First-principles data

ωB97M-V//ωB97X-D3(BJ) predicts that the gas-phase dissociation MoCpH(CO)⁻ → MoH(CO)⁻ + Cp (remark: not checked against measurements; a ground state's spin is unsure) has a dissociation energy at 0 K of 4.32 eV.
RPBE gives C interstitial at the coincidence-site-lattice interface between IrAl(110) and Ta-terminated TaN(0001) with the WC structure (one solute atom per 1.14 nm², with TaN strained -0.4% and -4.2% to fit a 9:16 surface-cell match at 5.9° rotation) (remark: the same calculation in r2SCAN missed its lab check; an idealized interface, with no sites tried inside the TaN; the conductor would break within itself first) a change in ideal work of separation per segregant atom, Rice-Wang thermodynamic model, segregant on the TaN fracture surface (negative if embrittling) of -0.91 eV.
r²SCAN gives an O atom (bonded to 1 In and 2 Ga; 3.48 Å from the defect) at an O vacancy (charge 0; the missing O was bonded to 1 In, 1 Ga and 1 Zn; nearest metals Ga at 1.6 Å, In at 1.8 Å, Zn at 1.9 Å, Zn at 3.1 Å and Zn at 3.1 Å) in InGaZnO4 (amorphous, low density, 5.53 g/cm³) (remark: such values missed their lab check; a learned potential made the glass; includes a lasting rearrangement of the glass) a ¹⁷O QCC (C_Q) of 4.89 MHz and an EFG tensor asymmetry of 0.73.
r2SCAN+rVV10 gives one He atom in Ga2O3 in non-crystalline form (diffusion bottleneck of a single cell, in an Ga5O5 ring, centered 1.7 Å from the closest atom of the guest-free glass, closest contact d(He–O) = 1.98 Å) (remark: not checked against measurements; a learned potential made the glass) a gas permeation barrier, taken as the maximum insertion energy along the easiest path through the glass with respect to the free gas of 1.19 eV, a percolation barrier for diffusion through the glass, measured from the deepest site of 1.00 eV and a ZPE-corrected minus uncorrected permeation barrier of 0.08 eV.
RPBE//r2SCAN+rVV10 gives the reaction Ge2H6(g) + Cl* → GeH3* + GeH3Cl(g) (exchange with a surface group; the two bonds swap partners) at a surface Ge atom next to Ge on Cl-passivated Si(001)-(2×1) (2.36 nm² simulation cell) (remark: not checked against measurements) an activation energy from the adsorbed state of 2.91 eV, a TS energy vs. separated reactants of 3.06 eV and an activation energy of the reverse reaction starting from the adsorbed products of 2.00 eV.
r2SCAN+rVV10 predicts that the reaction HfCp(NMe2)3 → C11H22HfN3* + H* (by C-H scission; HfCp(NMe2)3 = (cyclopentadienyl)tris(dimethylamido)hafnium) at a full inhibitor layer of methanethiol (bound by MeSH → CH3S* + ½ H2; 6.3 per nm²), less one molecule per cell, on bare Ru(0001) (1.57 nm² cell) (remark: the inhibitors move aside, over an unknown barrier) has a Bader charge on the reacting Ru atom in the transition state of 0.06 e, a Bader charge on the reacting C atom in the transition state of 0.42 e and a Bader charge on the reacting H atom in the transition state of -0.16 e.
DD-PBE0 on r2SCAN geometries predicts that an additional lithium atom in the amorphous Si2N2O matrix (EF = E_CBM − Eg/2) (remark: not checked against measurements; a learned potential made the glass; the guest binds to a flaw of the glass in some cells) has a charge state with the lowest formation energy of 1 e.
RPBE gives the asymmetric Σ9 [1-10] tilt boundary in face-centred cubic aluminum with boundary plane (111) in one grain and (-1-15) in the other (remark: not checked against measurements) a work of separation of 1.25 J/m2.
PBEsol gives a single Mo adatom on Zr(0001) (remark: functionals disagree on its spin) a shortest adatom–Zr bond length at the global-minimum site of 2.50 Å, an adatom z coordinate at its ground-state site, with the clean surface's topmost atom at z = 0 of 1.58 Å and an adatom spin moment magnitude (Hirshfeld) at the preferred adsorption site of 0.00 μB.
optB88-vdW//rev-vdW-DF2 gives AlH2F* dissociation to AlH2* + F* on the NiAl(110) surface exposing both Al and Ni (remark: this method puts whole depositions too far uphill) a reaction energy with each species adsorbed separately of 0.80 eV.
rev-vdW-DF2 gives the decomposition of surface-bound CH3CH2OH to surface-bound CH3CHOH and hydrogen adatom on Mo(110) (remark: this method missed its lab check) a forward activation barrier from the adsorbed reactant of 0.66 eV and a TS energy vs. gas-phase reactant of -0.27 eV.
r2SCAN on r2SCAN+rVV10 geometries predicts that a surface O atom (bonded to H and 3 Hf; 2.5 Å below the adsorbate-free surface's top heavy atom) beside reacted MeSO3H (split into CH3O3S (on Hf) and H (on O)) on HfO2 (amorphous, 6.7 surface OH per nm²) (coverage = 0.84/nm2) (remark: one small patch, and a learned potential made the glass; other products may be lower) has a Q_Bader of O (ground state) of -1.36 e and a q_Bader(O) with the core hole (hole charge included) of -1.00 e.